Crystal  Case  Method  Remark  Result
a-GaZnO (Ga:Zn = 5:1)  Ga atom (neighbours O at 1.86, 1.90, 1.99, 2.11, 2.22 and 2.22 Å; nearest metal Ga at 2.89 Å; 5.14 Å from the defect) at an O vacancy holding one H (charge 0; as H on metal; the missing O was bonded to 3 Ga; nearest metals Ga at 2.0 Å, Ga at 2.0 Å, Ga at 2.1 Å, Ga at 3.2 Å and Ga at 3.4 Å)  HSE06 on r2SCAN geometries  a learned potential made the glass; it may ionize in a larger cell; this form is never the stable one in HSE06  net s spin on the atom (in its PAW sphere) 0.009 electrons; net p spin on the atom (in its PAW sphere) 0.006 electrons; net d spin on the atom (in its PAW sphere) 0.001 electrons
Ga2O3 (amorphous)  Ga atom (neighbours O at 1.81, 1.85, 1.86 and 1.86 Å; nearest metal Ga at 2.76 Å; 4.61 Å from the defect) at an O vacancy holding one H (charge 0; as H on metal; the missing O was bonded to 3 Ga; nearest metals Ga at 1.7 Å, Ga at 2.5 Å, Ga at 2.7 Å, Ga at 3.2 Å and Ga at 3.7 Å)  r2SCAN  a learned potential made the glass; this form is never the stable one in HSE06  net s spin on the atom (in its PAW sphere) 0.002 electrons; net p spin on the atom (in its PAW sphere) 0.002 electrons; net d spin on the atom (in its PAW sphere) 0.001 electrons
amorphous In-Ga-Zn oxide (In:Ga:Zn = 1:3:6)  Ga atom (neighbours O at 1.86, 1.90, 1.91 and 2.17 Å; nearest metal Zn at 2.82 Å; 1.83 Å from the defect) at an O vacancy with one H 2.4 Å away (charge 0; as H on metal; the missing O was bonded to 1 Ga and 2 Zn; the metals nearest to the vacant site are Zn at 1.6 Å, Ga at 1.8 Å, Ga at 2.7 Å, Zn at 2.9 Å and Zn at 3.4 Å)  HSE06 on r2SCAN geometries  a learned potential made the glass; this form is never the stable one in HSE06  net s spin on the atom (in its PAW sphere) 0.058 electrons; net p spin on the atom (in its PAW sphere) 0.057 electrons; net d spin on the atom (in its PAW sphere) 0.011 electrons
amorphous multicomponent oxide with In, Ga and Zn cations in a mole ratio of 1:4:1  O atom (neighbours Ga at 1.98 Å (which has 5 O), Zn at 1.98 Å (4 O), Zn at 2.01 Å (4 O), In at 2.31 Å (5 O); 2.42 Å from the defect) at an O vacancy with one H 4.3 Å away (charge 0; as H on metal; the missing O was bonded to 3 Ga; the metals nearest to the vacant site are Ga at 1.7 Å, Zn at 2.0 Å, In at 2.1 Å, Ga at 3.1 Å and Zn at 3.4 Å)  LAK on r2SCAN geometries  a learned potential made the glass; this form is never the stable one in HSE06  net s spin on the atom (in its PAW sphere) 0.004 electrons; net p spin on the atom (in its PAW sphere) 0.046 electrons
a-InZnO (In:Zn = 1:1)  In atom (neighbours O at 2.08, 2.09, 2.12 and 2.35 Å; H at 1.91 Å; nearest metal Zn at 3.03 Å; 1.91 Å from the defect) at an O vacancy holding one H (charge 0; as H on metal; the missing O was bonded to 1 In and 2 Zn; nearest metals Zn at 1.6 Å, In at 2.1 Å, Zn at 2.3 Å, In at 2.9 Å and Zn at 3.4 Å)  LAK on r2SCAN geometries  a learned potential made the glass; this form is never the stable one in HSE06  net s spin on the atom (in its PAW sphere) 0.006 electrons; net p spin on the atom (in its PAW sphere) 0.010 electrons; net d spin on the atom (in its PAW sphere) 0.002 electrons
a-InGaO (In:Ga = 1:1)  In atom (neighbours O at 2.06, 2.10, 2.16, 2.22 and 2.29 Å; nearest metal Ga at 2.84 Å; 2.72 Å from the defect) at an O vacancy holding one H (charge 0; as H on metal; the missing O was bonded to 3 In and 1 Ga; nearest metals Ga at 1.7 Å, In at 2.2 Å, In at 2.7 Å, In at 2.8 Å and Ga at 3.5 Å)  r2SCAN  a learned potential made the glass; this form is never the stable one in HSE06  net s spin on the atom (in its PAW sphere) 0.023 electrons; net p spin on the atom (in its PAW sphere) 0.023 electrons; net d spin on the atom (in its PAW sphere) 0.012 electrons
amorphous InGaZnO4 with a low mass density of 4.75 g cm⁻³  O atom (neighbours Zn at 1.88 Å (which has 3 O), Zn at 1.95 Å (4 O), In at 2.10 Å (3 O); 4.09 Å from the defect) at an O vacancy holding one H (charge 0; as H on metal; the missing O was bonded to 2 In and 1 Zn; nearest metals In at 2.1 Å, Zn at 2.2 Å, In at 2.4 Å, Ga at 3.1 Å and Ga at 3.8 Å)  LAK on r2SCAN geometries  a learned potential made the glass; it may ionize in a larger cell; this form is never the stable one in HSE06  net s spin on the atom (in its PAW sphere) 0.011 electrons; net p spin on the atom (in its PAW sphere) 0.077 electrons
a-InZnO (In:Zn = 5:1)  In atom (neighbours O at 2.10, 2.15, 2.16 and 2.23 Å; H at 1.86 Å; nearest metal Zn at 3.10 Å; 1.86 Å from the defect) at an O vacancy holding one H (charge 0; as H on metal; the missing O was bonded to 3 In; nearest metals In at 2.1 Å, In at 2.1 Å, In at 2.2 Å, In at 3.1 Å and Zn at 3.5 Å)  r2SCAN  a learned potential made the glass; the structure isn't a minimum in HSE06; it may ionize in a larger cell; this form is never the stable one in HSE06  net s spin on the atom (in its PAW sphere) 0.008 electrons; net p spin on the atom (in its PAW sphere) 0.010 electrons; net d spin on the atom (in its PAW sphere) 0.002 electrons
amorphous In-Ga-Zn oxide (In:Ga:Zn = 3:1:2)  H atom (neighbours In at 1.89 Å (which has 4 O), In at 1.91 Å (5 O); nearest O at 2.33 and 2.35 Å) at an O vacancy with one H 3.6 Å away (charge 0; as H on metal; the missing O was bonded to 3 In and 1 Ga; the metals nearest to the vacant site are Zn at 1.7 Å, Ga at 1.8 Å, In at 2.5 Å, Zn at 2.9 Å and Zn at 3.5 Å)  HSE06 on r2SCAN geometries  a learned potential made the glass; this form is never the stable one in HSE06  net s spin on the atom (in its PAW sphere) 0.005 electrons
a-InGaO (In:Ga = 1:2)  Ga atom (neighbours O at 1.79, 1.81, 1.85 and 1.86 Å; nearest metal Ga at 3.16 Å; 2.74 Å from the defect) at an O vacancy holding one H (charge 0; as H on metal; the missing O was bonded to 3 Ga; nearest metals Ga at 1.6 Å, Ga at 2.2 Å, Ga at 2.6 Å, Ga at 2.8 Å and Ga at 3.1 Å)  LAK on r2SCAN geometries  a learned potential made the glass; this form is never the stable one in HSE06  net s spin on the atom (in its PAW sphere) -0.002 electrons; net p spin on the atom (in its PAW sphere) -0.003 electrons; net d spin on the atom (in its PAW sphere) 0.000 electrons
amorphous In-Ga-Zn oxide (In:Ga:Zn = 3:2:1)  H atom (neighbours Ga at 1.64 Å (which has 4 O), Zn at 1.68 Å (3 O); nearest O at 2.43 and 2.59 Å) at an O vacancy holding one H (charge 0; as H on metal; the missing O was bonded to 1 In, 1 Ga and 2 Zn; nearest metals Zn at 1.9 Å, Ga at 1.9 Å, Zn at 2.4 Å, In at 2.4 Å and Ga at 2.6 Å)  HSE06 on r2SCAN geometries  a learned potential made the glass; this form is never the stable one in HSE06  net s spin on the atom (in its PAW sphere) 0.004 electrons
a-InZnO (In:Zn = 2:1)  O atom (neighbours In at 2.07 Å (which has 3 O), Zn at 2.20 Å (4 O), In at 2.21 Å (6 O), In at 2.21 Å (6 O); 3.89 Å from the defect) at an O vacancy holding one H (charge 0; as H on metal; the missing O was bonded to 3 In; nearest metals In at 2.1 Å, In at 2.2 Å, In at 2.8 Å, In at 2.9 Å and In at 3.5 Å)  HSE06 on r2SCAN geometries  a learned potential made the glass; the structure isn't a minimum in HSE06; this form is never the stable one in HSE06  net s spin on the atom (in its PAW sphere) 0.006 electrons; net p spin on the atom (in its PAW sphere) 0.077 electrons
a-InGaO (In:Ga = 3:1)  O atom (neighbours Ga at 1.89 Å (which has 4 O), Ga at 1.91 Å (3 O), In at 2.38 Å (6 O), In at 2.44 Å (7 O); 3.16 Å from the defect) at an O vacancy with one H 2.6 Å away (charge 0; as H on metal; the missing O was bonded to 2 In and 1 Ga; the metals nearest to the vacant site are Ga at 1.9 Å, In at 2.3 Å, In at 2.3 Å, Ga at 3.0 Å and In at 3.4 Å)  HSE06 on r2SCAN geometries  a learned potential made the glass; this form is never the stable one in HSE06  net s spin on the atom (in its PAW sphere) 0.005 electrons; net p spin on the atom (in its PAW sphere) 0.049 electrons
amorphous In-Ga oxide (In:Ga = 1:5)  Ga atom (neighbours O at 1.81, 1.88 and 2.00 Å; nearest metal Ga at 2.81 Å; 3.19 Å from the defect) with the most spin in its sphere at an O vacancy holding one H (charge 0; as H on metal; the missing O was bonded to 3 Ga; nearest metals Ga at 2.1 Å, Ga at 2.3 Å, Ga at 2.5 Å, Ga at 3.2 Å and In at 3.4 Å)  HSE06 on r2SCAN geometries  a learned potential made the glass; this form is never the stable one in HSE06  net s spin on the atom (in its PAW sphere) 0.142 electrons; net p spin on the atom (in its PAW sphere) 0.115 electrons; net d spin on the atom (in its PAW sphere) 0.007 electrons